Computed values

With WC, we obtain for CoAg2Cu in Pmm2 a density of electronic states g(E) within roughly 0.2 eV on either side of the Fermi level of 0.942 states/eV per atom, a Fermi-surface average of v_F of 2.725 10⁵ m/s, a spin polarization near E_F of -67.34 % and a largest local spin magnetic moment μ_spin of 1.604 μB.

With DFT-PBEsol, we obtain for InGa2As2Sb in P3m1 ((0001) plane strained biaxially by +3%) (remark: doubtful) a density of electronic states g(E) within roughly 0.2 eV on either side of the Fermi level of 0.039 states/eV per atom.

Calculations on MoMn3Zn4 in P4/mmm with PET-OMat-S (machine-learned potential) yield a volume per atom of 14.1 Å^3/atom.

With PBE+D3(BJ), we obtain for α-anhydrous magnesium sulfate (+5.4% [010]/[100] shear strain) (remark: doubtful) a directionally averaged hole effective mass (harmonic mean) of 1.938 m₀.

Calculations on Fe2PtNi9 in Cmmm with EAM (force field) yield a bulk modulus B of 179 GPa.

With PBE+D3, we obtain for Cu2AlGaO4 in P312 (remark: doubtful: it includes the strain energy of another functional's geometry) a formation energy from the elements of -1.73 eV per atom.

Calculations on a nanosheet of ordered W0.5Mo0.5Te2 with hybrid DFT (HSE06) yield a calculated smallest valence-to-conduction band gap at the same k-point of 1.479 eV.

With DFT-PBEsol, we obtain for a nanosheet of NbReS4 (+0.8% in-plane biaxial strain) (remark: doubtful: the k-points may have missed a band edge, or a crossing of bands) an average electron effective mass of 0.75 m₀.

With DFT-PBEsol, we obtain for Pb2AlSbO6 in P4/mmm a crystal density of 9.036 g/cm3, an average nearest-neighbor distance of 2.087 Å, a unit cell dimension a of 3.928 Å, a unit-cell parameter c of 7.850 Å and an average nearest-neighbor distance at the 6-coordinate Al site of 1.958 Å.

Calculations on CoF3 in R-3c (+3.6% shear strain between [11-20] and [0001]) with DFT-PBEsol yield a magnetic moment per atom of 0.51 μB/atom.

Calculations on SrSc2TiO6 in R3 with DFT (LDA) yield a crystal density of 4.507 g/cm3, an average nearest-neighbor distance of 2.020 Å, a unit cell dimension a of 5.361 Å, a unit-cell parameter c of 14.27 Å and an average nearest-neighbor distance at the 6-coordinate Sr site of 2.539 Å.

With PET-OMAD-S (machine-learned potential), we obtain for RuCo2NiSi8 in Cm (pressure: 4 GPa) a volume per atom of 12.9 Å^3/atom.